With r2SCAN with a full core hole, we obtain for an O atom (neighbours Ga at 1.94 Å (which has 5 O), Zn at 1.96 Å (4 O), In at 2.21 Å (6 O), In at 2.25 Å (5 O); 2.45 Å from the defect) at an O vacancy (charge 0; the missing O was bonded to 3 In and 1 Zn; nearest metals In at 1.9 Å, In at 2.2 Å, Zn at 2.3 Å, In at 2.3 Å and Zn at 3.2 Å) in a-InGaZnO (In:Ga:Zn = 4:2:3) (spectral broadening 1 eV, measured ZnO peak used as the energy calibration standard) (remark: such values missed their lab check; a learned potential made the glass; it may ionize in a larger cell) an O K-edge onset energy (σ = 0.25 Mb) of 531.78 eV, an O K-edge XAS centroid (528–548 eV) of 538.97 eV, an energy of the 1st of 4 peaks in the oxygen K-edge X-ray absorption spectrum of 533.7 eV, an energy position of oxygen K-edge XANES peak 2 of 4 of 539.8 eV, an E_peak (O K-edge absorption, peak 3 of 4) of 544.2 eV and an O K-edge XAS peak position (4th of 4 peaks) of 546.9 eV. Calculations on a free-standing α-Al2O3(01-12) thin film (corundum, R-3c, 7 cation layers) (indices based on a 4.8 × 4.8 × 13.0 Å unit cell, bare surfaces) with r2SCAN+rVV10 (remark: not checked against measurements) yield a cation layer 7 effective coordination number (layers numbered from the higher-vacuum-level side) of 4.8. With ωB97M-V/SMD//B3LYP-D4, we obtain for the first transition state in the aqueous cleavage of the Si-O bond of SiH2(OH)-OSiH3 (a cluster model of hydrogen silsesquioxane) by water (3 further explicit waters, in pure water, associative path; at this point: Si-O forms and 2 H transfers) a WBI of the Si–O bond to the leaving group of 0.53, a central Si atomic charge (IAO) of 1.36 e, an IAO charge q(O) of the leaving atom of -1.06 e and a Wiberg bond index of the forming Si–O bond of 0.50. Calculations on the reaction Si2H6(g) → Si2H5* + H* (dissociative adsorption) at the two atoms of one dimer (bare Si and bare Si) on clean Si(001)-(2×1) with one C atom in the nearest equivalent top-layer site not bonded to the reaction site (2.36 nm² surface cell) with HSE06-D3(BJ)//r2SCAN+rVV10 (remark: r2SCAN+rVV10 missed its lab check on barriers) yield an E_a (relative to the adsorbed state) of 0.21 eV, an E_TS relative to separated reactants of -0.58 eV, a reverse barrier of 2.05 eV and an overall reaction barrier, maximum energy rise from any state to a subsequent state of 0.21 eV. With r2SCAN meta-GGA, we obtain for an O atom (bonded to 1 In, 1 Ga and 1 Zn; 3.58 Å from the defect) at interstitial H (charge +1; as a hydroxyl; nearest metals In at 2.7 Å, In at 2.8 Å, In at 2.9 Å, In at 3.0 Å and In at 3.1 Å) in amorphous In-Ga-Zn oxide (In:Ga:Zn = 4:1:1) (remark: such values missed their lab check; a learned potential made the glass; includes a lasting rearrangement of the glass) an electric quadrupole coupling constant C_Q of the O-17 nucleus of 4.24 MHz and an EFG asymmetry parameter η of 0.38. Calculations on polar o-ZrO2 co-doped on the cation sublattice with La (3.12%) and Nb (3.12%) (unstressed, disorder represented by a single Zr30LaNbO64 quasirandom cell) with r2SCAN+rVV10 yield a mass per unit volume of 6.057 g/cc and an effective polar phonon wavenumber of 297 1/cm. With optB88-vdW//rev-vdW-DF2, we obtain for the reaction AlH2(hfac)* → AlH2* + hfac* on Al-terminated θ-CuAl2(001) (hfac: hexafluoroacetylacetonate) (remark: this method puts whole depositions too far uphill; the surface itself rearranges) a reaction energy with each species adsorbed separately of -0.13 eV. Calculations on the aqueous exchange reaction with reactants CH3COOH + W(O)2(OH)(OW(O)2(OH)) and products W(O)2(OH)(OC(O)(CH3)) + W(O)2(OH)2 (1 M in pure H2O, no dissociation, no explicit solvent waters) with ωB97M-V/SMD//B3LYP-D4 (remark: checked against only a few measurements) yield a reaction Gibbs energy Δ_rG at 25 °C of 33.5 kJ/mol and a reaction energy (electronic, no ZPE or thermal corrections) of 39.0 kJ/mol. Calculations on the gas-phase dissociative ionization e⁻ + SeCl(SMe) → Se(SMe)⁺ + Cl + 2 e⁻ with CCSD(T)//ωB97X-D3(BJ) (remark: not checked against measurements; spin-contaminated) yield a 0 K thermochemical limit for the reaction of 10.78 eV. Calculations on ZB AlN containing 4.17% zinc and 4.17% titanium (cation basis) (unstressed, disorder represented by a single Al44Zn2Ti2N48 quasirandom cell) with HSE06 on r2SCAN+rVV10 geometries (remark: this method missed its lab check) yield a calculated E_gap (counting any defect levels) of 3.07 eV. Calculations on a Zn atom (bonded to 4 O; 3.35 Å from the defect) at an O vacancy (charge +2; the missing O was bonded to 1 In and 3 Zn; nearest metals In at 2.3 Å, Zn at 2.4 Å, Zn at 2.5 Å, Zn at 2.7 Å and Zn at 3.3 Å) in indium zinc oxide (amorphous, 1 In per 2 Zn) with HSE06 on r2SCAN geometries (remark: such values missed their lab check; a learned potential made the glass) yield a C_Q (e²qQ/h) of ⁶⁷Zn of -17.4 MHz. Calculations on Hf0.5Zr0.5O2 (polar orthorhombic Pca2₁) doped with Lu on 18.8% of the cation sublattice and charge-balanced by vacancies on 4.69% of O sites (unstressed, one Hf13Zr13Lu6O61 special quasi-random structure, single-domain, long axis labelled 1, positive 3 along the polarization relative to the fluorite parent phase) with r2SCAN meta-GGA (remark: not checked against measurements; the polar phase is strongly distorted) yield a second-order elastic constant C44 of 70 GPa, a second-order elastic constant C55 of 61 GPa and a second-order elastic constant C66 of 85 GPa. With optB88-vdW//rev-vdW-DF2, we obtain for the reaction tmeda* → CH3N(CH3)CH2CHN(CH3)CH3* + H* on Si-terminated CoSi2(111) (tmeda: tetramethylethylenediamine) (remark: not checked against measurements) a reaction energy with each species adsorbed separately of 0.16 eV. Calculations on the gas-phase reaction HfI4 + Si(OH)(CH3)(OSiH3)2 → Hf(OSi(CH3)(OSiH3)2)I3 + HI (second reactant: a molecular model of a silanol beside a methyl; surface modeled: a low-k organosilicate) with ωB97X-D3(BJ) (remark: another of the model's groups binds in the highest saddle, which may lie too low) yield an entropy of activation at 298 K with respect to the free reactants (singlet channel, 1 bar standard state) of -209.8 J/(mol K) and a zero-point vibrational energy contribution to the enthalpy of activation from separated reactants along the singlet path of -8.7 kJ/mol. Calculations on the reaction Rh(acac)(CO)2* → Rh(acac)(CO)* + CO* on Si-terminated MnP-type RhSi(011) (axes b < a < c) (acac: acetylacetonate) with rev-vdW-DF2 (remark: this method missed its lab check; a lower path, on which other bonds change too, may exist) yield an activation energy from the adsorbed reactant of 0.94 eV and a transition-state energy relative to the gas-phase reactant of -1.98 eV. With PBE0-D3(BJ)/SMD//B3LYP-D4 with no outer waters, we obtain for the aqueous equilibrium [Mn(NH3)3(H2O)3]²⁺ + NH3 ⇌ [Mn(NH3)4(H2O)2]²⁺ + H2O (remark: the same calculation in ωB97M-V/SMD missed its lab check; the method's mean absolute error on like measurements is 8.8 log units) a log10 K_assoc at T = 25 °C of 3.1. With DFT (PBEsol), we obtain for a single Cu atom adsorbed on Ru(0001) at a biaxial strain of −3% (remark: not checked against measurements) a hopping barrier along the easiest diffusion direction of 0.107 eV. Calculations on the first intermediate in the aqueous cleavage of the Si-O bond of Si(NHSiH3)2(OH)-OSiH3 (a cluster model of silicon oxynitride) by H3PO4 (3 further explicit waters, etchant at 1 mol/L, associative path; at this point: adduct) with ωB97M-V/SMD//B3LYP-D4 yield a WBI of the Si–O bond to the leaving group of 0.63, a central Si atomic charge (IAO) of 1.79 e and an IAO charge q(O) of the leaving atom of -1.00 e. With rev-vdW-DF2, we obtain for CH3CCH3/Al3Ti(110) (Al-terminated) a q_Bader(ads) of -1.37 e, a ΔΦ upon adsorption (1 adsorbate per 1.4 nm²) of 0.03 eV and a highest harmonic vibrational frequency of the adsorbate of 2966 1/cm. With r2SCAN meta-GGA, we obtain for t-HfO2:In (P42/nmc) with 18.8% In on the cation sublattice and 4.69% charge-compensating V_O on the O sublattice (unstressed, disorder represented by a single Hf26In6O61 quasirandom cell) (remark: the same calculation in r2SCAN+rVV10 missed its lab check; the tetragonal cell is distorted, and is tetragonal only on average) a direction-averaged clamped-strain static permittivity of 24.3, a smallest principal component of the clamped static dielectric tensor of 22.2, an intermediate principal value of the clamped static dielectric tensor of 23.8 and a largest principal static ε_r at constant strain of 26.8. With r2SCAN+rVV10, we obtain for the reaction Pb* + 2 F* + 2 Hhfac(g) → Pb vacancy + Pb(hfac)2(g) + 2 HF(g) at a top Pb atom (originally bonded to 7 F) on β-PbF2 (111) facet (1.35 nm² surface cell) (remark: this method missed its lab check on which materials etch; the vacancy's form may be peculiar to r2SCAN+rVV10) an overall reaction energy per removed atom of 2.01 eV. With rev-vdW-DF2, we obtain for Ti(cyclo[CCHCHCHCHCH])(C6H6) adsorbed on N/Ti-terminated TiN(100) (remark: this method missed its lab check) a formation energy referenced to solid Ti and gas-phase CH4 and H2 of 11.47 eV. Calculations on gaseous AlH2(NCO)⁻ (doublet, anion of: dihydrido(isocyanato)aluminium) with ωB97X-D3(BJ) yield an Al–H distance (center to ligand) of 1.626 angstrom, a R_Al–N of 1.885 angstrom, a H–Al–H angle of 113 degrees and a H–Al–N angle of 107 degrees. Calculations on an O atom (bonded to 3 In; to 4 In without the defect; 3.55 Å from the defect) at interstitial H (charge -1; as a hydroxyl; nearest metals In at 2.6 Å, In at 2.7 Å, In at 2.8 Å, In at 2.9 Å and In at 3.1 Å) in indium gallium oxide (amorphous, 3 In per 1 Ga) with LAK on r2SCAN geometries (remark: such values missed their lab check; a learned potential made the glass; it may ionize in a larger cell; metals trap two of the electrons, and in HSE06 such forms are almost never as stable as charge +1) yield an electric quadrupole coupling constant C_Q of the O-17 nucleus of 4.35 MHz.